Simulation summary

Formula & Theory & Remark & Result \\
\hline
HCHO adspecies on the Si termination of NbSi$_2$(10$\bar{1}$2) & rev-vdW-DF2 & the surface itself rearranges & zero-point energy change on adsorption 0.1 eV; net Bader charge on the adsorbate -1.18 e; work function change on adsorption (one adsorbate per 1.53 nm²) -0.26 eV; highest harmonic wavenumber of the adsorbate 2975 cm-1 \\
TaI$_3$ adspecies on the Si termination of TaSi$_2$(10$\bar{1}$2) & rev-vdW-DF2 & the surface itself rearranges & zero-point energy change on adsorption 0.02 eV; net Bader charge on the adsorbate -0.13 e; work function change on adsorption (one adsorbate per 1.53 nm²) 0.03 eV; highest harmonic wavenumber of the adsorbate 175 cm-1 \\
adsorbed C$_2$H$_2$ on Ru(0001) & rev-vdW-DF2 & - & zero-point energy change on adsorption 0.05 eV; net Bader charge on the adsorbate -0.65 e; work function change on adsorption (one adsorbate per 1.02 nm²) -0.41 eV; highest harmonic wavenumber of the adsorbate 3000 cm-1 \\
SiI$_4$ adsorbed on the silicon-terminated (021) face of the C49 polymorph of TiSi$_2$ (a axis shortest, b axis longest) & rev-vdW-DF2 & some starts fell apart, so it may be short-lived & zero-point energy change on adsorption 0.01 eV; net Bader charge on the adsorbate -0.03 e; work function change on adsorption (one adsorbate per 1.36 nm²) -0.16 eV; highest harmonic wavenumber of the adsorbate 386 cm-1 \\
cyclo[CH$_2$CH$_2$CH$_2$CH$_2$CHCH]/MoSi$_2$(10$\bar{1}$1) (hexagonal, Si termination) & rev-vdW-DF2 & - & zero-point energy change on adsorption 0.04 eV; net Bader charge on the adsorbate -1.13 e; work function change on adsorption (one adsorbate per 1.07 nm²) -0.68 eV; highest harmonic wavenumber of the adsorbate 2969 cm-1 \\
adsorbed SiH$_3$Cl on W(110) & rev-vdW-DF2 & some starts fell apart, so it may be short-lived & zero-point energy change on adsorption -0.05 eV; net Bader charge on the adsorbate -0.71 e; work function change on adsorption (one adsorbate per 1.14 nm²) 0.07 eV; highest harmonic wavenumber of the adsorbate 1625 cm-1 \\
Al(N(CH$_3$)$_2$)2Cl surface species on the (Al,Ir)-terminated IrAl(110) facet & rev-vdW-DF2 & - & zero-point energy change on adsorption 0.06 eV; net Bader charge on the adsorbate -0.25 e; work function change on adsorption (one adsorbate per 1.02 nm²) -0.48 eV; highest harmonic wavenumber of the adsorbate 3003 cm-1 \\
Ir(C2H4)2Cp adsorbed on Ir(211) & rev-vdW-DF2 & some starts fell apart, so it may be short-lived & zero-point energy change on adsorption -0.11 eV; net Bader charge on the adsorbate -0.16 e; work function change on adsorption (one adsorbate per 1.82 nm²) -0.85 eV; highest harmonic wavenumber of the adsorbate 3098 cm-1 \\
adsorbed SiF$_2$ on Mo(110) & rev-vdW-DF2 & - & zero-point energy change on adsorption 0.04 eV; net Bader charge on the adsorbate -0.46 e; work function change on adsorption (one adsorbate per 1.12 nm²) 0.37 eV; highest harmonic wavenumber of the adsorbate 839 cm-1 \\
SiCl$_3$F* on mixed Ru/Si-terminated RuSi(110) (CsCl structure) & rev-vdW-DF2 & - & zero-point energy change on adsorption 0.02 eV; net Bader charge on the adsorbate -0.04 e; work function change on adsorption (one adsorbate per 0.97 nm²) -0.14 eV; highest harmonic wavenumber of the adsorbate 901 cm-1 \\
CH3OH adsorbed on Al-terminated RuAl(100) & rev-vdW-DF2 & - & zero-point energy change on adsorption 0.05 eV; net Bader charge on the adsorbate -0.15 e; work function change on adsorption (one adsorbate per 1.07 nm²) -0.63 eV; highest harmonic wavenumber of the adsorbate 3396 cm-1 \\
SiH$_3$Cl adsorbed on Ni-terminated δ-Ni$_2$Si(100) (axes b < a < c) & rev-vdW-DF2 & - & zero-point energy change on adsorption -0.02 eV; net Bader charge on the adsorbate -0.08 e; work function change on adsorption (one adsorbate per 1.05 nm²) -0.09 eV; highest harmonic wavenumber of the adsorbate 2175 cm-1 \\
H2O adsorbed on Co/Si-terminated CoSi2(110) & rev-vdW-DF2 & - & zero-point energy change on adsorption 0.08 eV; net Bader charge on the adsorbate 0.03 e; work function change on adsorption (one adsorbate per 1.21 nm²) -0.50 eV; highest harmonic wavenumber of the adsorbate 3683 cm-1 \\
AlCp adsorbed on Al/Ni-terminated NiAl(110) & rev-vdW-DF2 & - & zero-point energy change on adsorption 0.04 eV; net Bader charge on the adsorbate 0.81 e; work function change on adsorption (one adsorbate per 0.94 nm²) -0.92 eV; highest harmonic wavenumber of the adsorbate 3156 cm-1 \\
C2H6 adsorbed on Si-terminated MnP-type RhSi(011) (axes b < a < c) & rev-vdW-DF2 & - & zero-point energy change on adsorption 0 eV; net Bader charge on the adsorbate -0.03 e; work function change on adsorption (one adsorbate per 1.58 nm²) -0.10 eV; highest harmonic wavenumber of the adsorbate 3004 cm-1 \\
c-CH$_2$CH$_2$CH$_2$CH$_2$CH$_2$CH$_2$CHCH/Pt(111) & rev-vdW-DF2 & - & zero-point energy change on adsorption 0.02 eV; net Bader charge on the adsorbate 0.13 e; work function change on adsorption (one adsorbate per 1.29 nm²) -0.90 eV; highest harmonic wavenumber of the adsorbate 2975 cm-1 \\